DFT results

Q: What does DFT (r2SCAN) give for BePSb₃Si₂Zn in P1, triclinic?
A: The unit-cell edge length a is 5.747 Å, the cell parameter along the b axis is 5.775 Å, the c lattice constant is 6.976 Å, the ρ is 4.621 g/cm^3 and the mean nearest-neighbour (NN) spacing is 2.347 Å.

Q: What does DFT (r2SCAN) give for BeMg₃Te₄ in Cm, monoclinic?
A: The unit-cell edge length a is 14.72 Å, the cell parameter along the b axis is 4.389 Å, the c lattice constant is 7.722 Å, the ρ is 3.997 g/cm^3, the mean nearest-neighbour (NN) spacing is 2.627 Å and the β (conventional cell) is 99.41 deg.